Calculated properties

ordered MgTi0.5Zr0.5O3 [R3] was studied in MACE-MPA-0 (machine-learned potential), where its bulk modulus B equals 146 GPa.